HSE06 on r2SCAN geometries predicts that an O atom (neighbours Ga at 1.91 Å (which has 4 O), Zn at 2.00 Å (4 O), In at 2.20 Å (6 O), In at 2.30 Å (4 O); 3.32 Å from the defect) at an O vacancy holding one H (charge 0; as H on metal; the missing O was bonded to 2 In and 2 Zn; nearest metals In at 1.9 Å, Zn at 2.0 Å, Zn at 2.2 Å, In at 2.7 Å and Zn at 3.5 Å) in amorphous mixed oxide of indium, gallium and zinc in the atomic proportions 1:1:2 (remark: a learned potential made the glass; this form is never the stable one in HSE06) has a s-orbital spin population in the atom's PAW sphere of 0.006 electrons and a p component of the local spin magnetization in the PAW sphere of 0.037 electrons. r²SCAN gives an O atom (neighbours Ga at 1.83 Å (which has 4 O), Ga at 1.93 Å (5 O), Ga at 1.96 Å (4 O); 1.99 Å from the defect) at an O vacancy (charge +1; the missing O was bonded to 3 Ga; nearest metals Ga at 1.6 Å, Ga at 1.9 Å, Ga at 2.3 Å, Ga at 3.0 Å and Ga at 3.7 Å) in amorphous Ga₂O₃ (a-Ga₂O₃) (remark: a learned potential made the glass; this form is never the stable one in HSE06) a s-orbital spin population in the atom's PAW sphere of 0.007 electrons and a p component of the local spin magnetization in the PAW sphere of 0.049 electrons. r²SCAN gives an O atom (neighbours Ga at 1.84 Å (which has 3 O), In at 2.09 Å (5 O), In at 2.15 Å (6 O); 3.53 Å from the defect) at an O vacancy holding one H (charge 0; as H on metal; the missing O was bonded to 1 In and 2 Ga; nearest metals Ga at 1.9 Å, In at 1.9 Å, Ga at 2.1 Å, Ga at 3.1 Å and Ga at 3.6 Å) in amorphous mixed oxide of indium, gallium and zinc in the atomic proportions 2:3:1 (remark: a learned potential made the glass; this form is never the stable one in HSE06) a s-orbital spin population in the atom's PAW sphere of 0.004 electrons and a p component of the local spin magnetization in the PAW sphere of 0.057 electrons. r²SCAN predicts that a Zn atom (neighbours O at 1.92, 1.96, 1.96 and 2.07 Å; H at 1.79 Å; nearest metal Zn at 2.93 Å; 1.79 Å from the defect) at interstitial H (charge 0; as H on metal; nearest metals Zn at 1.7 Å, Zn at 1.8 Å, In at 2.3 Å, In at 2.7 Å and Zn at 3.5 Å) in amorphous In-Zn oxide (In:Zn = 1:2) (remark: a learned potential made the glass; this form is never the stable one in HSE06) has a s-orbital spin population in the atom's PAW sphere of -0.009 electrons, a p component of the local spin magnetization in the PAW sphere of -0.007 electrons and a local d spin magnetization in the PAW sphere of 0.063 electrons. LAK on r2SCAN geometries gives an O atom (neighbours Ga at 1.96 Å (which has 5 O), In at 2.10 Å (6 O), In at 2.27 Å (5 O), In at 2.37 Å (4 O); 2.84 Å from the defect) at an O vacancy (charge +1; the missing O was bonded to 2 In and 1 Ga; nearest metals In at 2.0 Å, Ga at 3.1 Å, In at 3.1 Å, Ga at 3.2 Å and Ga at 3.2 Å) in indium gallium oxide (amorphous, 1 In per 1 Ga) (remark: a learned potential made the glass; this form is never the stable one in HSE06) a s-orbital spin population in the atom's PAW sphere of 0.008 electrons and a p component of the local spin magnetization in the PAW sphere of 0.051 electrons. LAK on r2SCAN geometries gives a Ga atom (neighbours O at 1.83, 1.84, 1.85 and 1.87 Å; nearest metal Ga at 3.06 Å; 4.98 Å from the defect) at an O vacancy holding one H (charge 0; as H on metal; the missing O was bonded to 2 Ga and 1 Zn; nearest metals Zn at 1.8 Å, Ga at 1.9 Å, Ga at 2.1 Å, Zn at 3.4 Å and Ga at 3.5 Å) in gallium zinc oxide (amorphous, 1 Ga per 1 Zn) (remark: a learned potential made the glass; this form is never the stable one in HSE06) a s-orbital spin population in the atom's PAW sphere of 0.003 electrons, a p component of the local spin magnetization in the PAW sphere of 0.003 electrons and a local d spin magnetization in the PAW sphere of 0.001 electrons. r²SCAN predicts that an O atom (neighbours Ga at 1.89 Å (which has 4 O), In at 2.04 Å (5 O), In at 2.06 Å (3 O); 2.52 Å from the defect) at an O vacancy holding one H (charge 0; as H on metal; the missing O was bonded to 4 In; nearest metals In at 2.1 Å, In at 2.1 Å, In at 2.6 Å, In at 2.6 Å and In at 2.9 Å) in amorphous mixed oxide of indium, gallium and zinc in the atomic proportions 3:1:1 (remark: a learned potential made the glass; it may ionize in a larger cell; this form is never the stable one in HSE06) has a s-orbital spin population in the atom's PAW sphere of 0.004 electrons and a p component of the local spin magnetization in the PAW sphere of 0.060 electrons. HSE06 on r2SCAN geometries predicts that a Ga atom (neighbours O at 1.83, 1.83, 1.88 and 1.89 Å; nearest metal In at 2.99 Å; 4.7 Å from the defect) at an O vacancy (charge +1; the missing O was bonded to 1 In and 2 Ga; nearest metals Ga at 1.7 Å, In at 2.7 Å, Ga at 2.9 Å, Ga at 3.0 Å and Zn at 3.1 Å) in amorphous mixed oxide of indium, gallium and zinc in the atomic proportions 1:2:1 (remark: a learned potential made the glass; this form is never the stable one in HSE06) has a s-orbital spin population in the atom's PAW sphere of 0.003 electrons, a p component of the local spin magnetization in the PAW sphere of 0.003 electrons and a local d spin magnetization in the PAW sphere of 0.001 electrons. HSE06 on r2SCAN geometries gives an O atom (neighbours Zn at 1.90 Å (which has 3 O), Zn at 2.01 Å (4 O), In at 2.11 Å (4 O), In at 2.33 Å (6 O); 2.67 Å from the defect) at an O vacancy (charge +1; the missing O was bonded to 2 In and 2 Zn; nearest metals In at 2.1 Å, Zn at 2.2 Å, In at 2.3 Å, Zn at 2.5 Å and Zn at 3.5 Å) in amorphous mixed oxide of indium, gallium and zinc in the atomic proportions 2:1:1 (remark: a learned potential made the glass; it may ionize in a larger cell; this form is never the stable one in HSE06) a s-orbital spin population in the atom's PAW sphere of 0.009 electrons and a p component of the local spin magnetization in the PAW sphere of 0.049 electrons. LAK on r2SCAN geometries gives an In atom (neighbours O at 2.05, 2.09, 2.10, 2.16 and 2.20 Å; nearest metal Ga at 3.00 Å; 4.78 Å from the defect) at an O vacancy holding one H (charge 0; as H on metal; the missing O was bonded to 3 In and 1 Zn; nearest metals In at 1.8 Å, Zn at 2.2 Å, In at 2.5 Å, In at 2.7 Å and In at 2.8 Å) in amorphous InGaZnO4 of low density (5.53 g/cm³) (remark: a learned potential made the glass; it may ionize in a larger cell; this form is never the stable one in HSE06) a s-orbital spin population in the atom's PAW sphere of 0.002 electrons, a p component of the local spin magnetization in the PAW sphere of 0.000 electrons and a local d spin magnetization in the PAW sphere of 0.000 electrons. HSE06 on r2SCAN geometries predicts that a Ga atom (neighbours O at 1.81, 1.87 and 1.93 Å; nearest metal Zn at 3.01 Å; 1.92 Å from the defect) with the most spin in its sphere at an O vacancy (charge +1; the missing O was bonded to 2 Ga and 1 Zn; nearest metals Zn at 1.9 Å, Ga at 1.9 Å, Ga at 2.5 Å, Ga at 3.1 Å and Ga at 3.2 Å) in gallium zinc oxide (amorphous, 2 Ga per 1 Zn) (remark: a learned potential made the glass; this form is never the stable one in HSE06) has a s-orbital spin population in the atom's PAW sphere of 0.095 electrons, a p component of the local spin magnetization in the PAW sphere of 0.096 electrons and a local d spin magnetization in the PAW sphere of 0.010 electrons. HSE06 on r2SCAN geometries predicts that an O atom (neighbours Ga at 1.80 Å (which has 4 O), Ga at 1.83 Å (4 O), In at 2.32 Å (4 O); 2.3 Å from the defect) at an O vacancy (charge +1; the missing O was bonded to 1 In and 2 Ga; nearest metals In at 1.2 Å, Ga at 2.6 Å, Ga at 3.1 Å, Ga at 3.3 Å and Zn at 3.4 Å) in amorphous mixed oxide of indium, gallium and zinc in the atomic proportions 1:4:1 (remark: a learned potential made the glass; this form is never the stable one in HSE06) has a s-orbital spin population in the atom's PAW sphere of 0.008 electrons and a p component of the local spin magnetization in the PAW sphere of 0.049 electrons. HSE06 on r2SCAN geometries gives a Zn atom (neighbours O at 1.93, 1.94, 1.96 and 2.03 Å; nearest metal Zn at 2.91 Å; 4.52 Å from the defect) at interstitial H (charge 0; as H on metal; nearest metals Zn at 1.7 Å, In at 2.3 Å, In at 2.5 Å, In at 3.1 Å and Zn at 3.2 Å) in amorphous In-Ga-Zn oxide (In:Ga:Zn = 5:1:6) (remark: a learned potential made the glass; the structure isn't a minimum in HSE06; this form is never the stable one in HSE06) a s-orbital spin population in the atom's PAW sphere of 0.000 electrons, a p component of the local spin magnetization in the PAW sphere of 0.001 electrons and a local d spin magnetization in the PAW sphere of 0.003 electrons. LAK on r2SCAN geometries predicts that an H atom (neighbours Zn at 1.70 Å (which has 3 O), In at 2.02 Å (4 O), In at 2.32 Å (5 O); nearest O at 2.72 and 2.92 Å) at an O vacancy holding one H (charge 0; as H on metal; the missing O was bonded to 2 In and 1 Zn; nearest metals Zn at 1.8 Å, In at 2.1 Å, In at 2.3 Å, In at 3.4 Å and Zn at 3.4 Å) in amorphous mixed oxide of indium, gallium and zinc in the atomic proportions 2:1:3 (remark: a learned potential made the glass; it may ionize in a larger cell; this form is never the stable one in HSE06) has a s-orbital spin population in the atom's PAW sphere of 0.023 electrons. r²SCAN predicts that an O atom (neighbours Ga at 1.81 Å (which has 3 O), Ga at 2.07 Å (5 O), In at 2.29 Å (6 O); 2.25 Å from the defect) at an O vacancy (charge +1; the missing O was bonded to 3 Ga; nearest metals Ga at 1.2 Å, Ga at 1.8 Å, Ga at 3.3 Å, Ga at 3.6 Å and Ga at 3.6 Å) in amorphous In-Ga oxide (In:Ga = 1:5) (remark: a learned potential made the glass; this form is never the stable one in HSE06) has a s-orbital spin population in the atom's PAW sphere of 0.004 electrons and a p component of the local spin magnetization in the PAW sphere of 0.047 electrons. r²SCAN gives a Zn atom (neighbours O at 1.86, 1.96 and 2.13 Å; nearest metal Zn at 2.51 Å; 2.03 Å from the defect) with the most spin in its sphere at an O vacancy (charge +1; the missing O was bonded to 1 Ga and 3 Zn; nearest metals Zn at 2.0 Å, Zn at 2.1 Å, Zn at 2.3 Å, Zn at 3.0 Å and Ga at 3.0 Å) in gallium zinc oxide (amorphous, 1 Ga per 2 Zn) (remark: a learned potential made the glass; this form is never the stable one in HSE06) a s-orbital spin population in the atom's PAW sphere of 0.061 electrons, a p component of the local spin magnetization in the PAW sphere of 0.061 electrons and a local d spin magnetization in the PAW sphere of 0.003 electrons. HSE06 on r2SCAN geometries predicts that an O atom (neighbours Ga at 1.82 Å (which has 3 O), In at 2.12 Å (5 O), In at 2.21 Å (6 O); 3.5 Å from the defect) at an O vacancy (charge +1; the missing O was bonded to 1 In and 2 Ga; nearest metals Ga at 2.1 Å, Ga at 2.5 Å, In at 2.6 Å, In at 3.3 Å and Ga at 3.3 Å) in indium gallium oxide (amorphous, 2 In per 1 Ga) (remark: a learned potential made the glass; it may ionize in a larger cell; this form is never the stable one in HSE06) has a s-orbital spin population in the atom's PAW sphere of 0.004 electrons and a p component of the local spin magnetization in the PAW sphere of 0.038 electrons. r²SCAN predicts that an In atom (neighbours O at 2.09, 2.12, 2.19, 2.28 and 2.32 Å; nearest metal Zn at 2.91 Å; 2.0 Å from the defect) at an O vacancy (charge +1; the missing O was bonded to 2 In and 1 Zn; nearest metals In at 1.9 Å, In at 2.0 Å, Zn at 2.1 Å, Zn at 3.4 Å and Zn at 3.4 Å) in indium zinc oxide (amorphous, 1 In per 1 Zn) (remark: a learned potential made the glass; it may ionize in a larger cell; this form is never the stable one in HSE06) has a s-orbital spin population in the atom's PAW sphere of 0.020 electrons, a p component of the local spin magnetization in the PAW sphere of 0.016 electrons and a local d spin magnetization in the PAW sphere of 0.008 electrons. r²SCAN predicts that an In atom (neighbours O at 2.16, 2.18, 2.19, 2.20, 2.24 and 2.45 Å; nearest metal Zn at 2.96 Å; 4.02 Å from the defect) at an O vacancy (charge +1; the missing O was bonded to 1 In and 3 Zn; nearest metals Zn at 1.6 Å, In at 2.1 Å, Zn at 2.1 Å, Zn at 2.5 Å and Zn at 3.1 Å) in indium zinc oxide (amorphous, 1 In per 3 Zn) (remark: a learned potential made the glass; it may ionize in a larger cell; this form is never the stable one in HSE06) has a s-orbital spin population in the atom's PAW sphere of 0.004 electrons, a p component of the local spin magnetization in the PAW sphere of 0.000 electrons and a local d spin magnetization in the PAW sphere of 0.000 electrons. r²SCAN gives an O atom (neighbours Ga at 1.80 Å (which has 3 O), In at 2.20 Å (6 O), In at 2.22 Å (6 O); 2.91 Å from the defect) at an O vacancy (charge +1; the missing O was bonded to 1 In and 2 Ga; nearest metals Ga at 1.7 Å, In at 2.1 Å, Ga at 2.4 Å, Ga at 2.7 Å and Ga at 3.5 Å) in indium gallium oxide (amorphous, 3 In per 1 Ga) (remark: a learned potential made the glass; this form is never the stable one in HSE06) a s-orbital spin population in the atom's PAW sphere of 0.006 electrons and a p component of the local spin magnetization in the PAW sphere of 0.106 electrons. r²SCAN gives a Zn atom (neighbours O at 1.91, 1.98, 2.29 and 2.30 Å; H at 1.78 Å; nearest metal Ga at 2.87 Å; 1.78 Å from the defect) at an O vacancy holding one H (charge 0; as H on metal; the missing O was bonded to 1 Ga and 2 Zn; nearest metals Ga at 1.8 Å, Zn at 1.9 Å, Zn at 2.1 Å, Zn at 3.2 Å and Zn at 3.2 Å) in amorphous mixed oxide of indium, gallium and zinc in the atomic proportions 1:1:4 (remark: a learned potential made the glass; this form is never the stable one in HSE06) a s-orbital spin population in the atom's PAW sphere of 0.003 electrons, a p component of the local spin magnetization in the PAW sphere of 0.007 electrons and a local d spin magnetization in the PAW sphere of 0.006 electrons. HSE06 on r2SCAN geometries predicts that an In atom (neighbours O at 2.14, 2.16, 2.17, 2.18, 2.18 and 2.39 Å; nearest metal Ga at 3.02 Å; 5.08 Å from the defect) at an O vacancy (charge +1; the missing O was bonded to 3 In; nearest metals In at 1.7 Å, In at 2.2 Å, In at 2.3 Å, In at 3.2 Å and In at 3.6 Å) in amorphous In-Ga-Zn oxide (In:Ga:Zn = 10:1:1) (remark: a learned potential made the glass; this form is never the stable one in HSE06) has a s-orbital spin population in the atom's PAW sphere of 0.002 electrons, a p component of the local spin magnetization in the PAW sphere of 0.001 electrons and a local d spin magnetization in the PAW sphere of 0.001 electrons. LAK on r2SCAN geometries gives an In atom (neighbours O at 2.11, 2.14 and 2.19 Å; H at 1.91 Å; nearest metal Zn at 3.06 Å; 1.91 Å from the defect) with the most spin in its sphere at an O vacancy holding one H (charge 0; as H on metal; the missing O was bonded to 3 In; nearest metals In at 2.0 Å, In at 2.0 Å, In at 2.7 Å, In at 3.4 Å and In at 3.5 Å) in amorphous In-Zn oxide (In:Zn = 2:1) (remark: a learned potential made the glass; it may ionize in a larger cell; this form is never the stable one in HSE06) a s-orbital spin population in the atom's PAW sphere of 0.088 electrons, a p component of the local spin magnetization in the PAW sphere of 0.094 electrons and a local d spin magnetization in the PAW sphere of 0.000 electrons. r²SCAN gives an In atom (neighbours O at 2.10, 2.15, 2.16, 2.21, 2.24 and 2.28 Å; nearest metal Ga at 2.99 Å; 3.65 Å from the defect) at an O vacancy (charge +1; the missing O was bonded to 1 In, 1 Ga and 1 Zn; nearest metals Zn at 2.1 Å, In at 2.4 Å, Ga at 2.4 Å, Ga at 2.6 Å and Zn at 3.2 Å) in amorphous mixed oxide of indium, gallium and zinc in the atomic proportions 3:2:1 (remark: a learned potential made the glass; this form is never the stable one in HSE06) a s-orbital spin population in the atom's PAW sphere of 0.002 electrons, a p component of the local spin magnetization in the PAW sphere of 0.001 electrons and a local d spin magnetization in the PAW sphere of 0.000 electrons.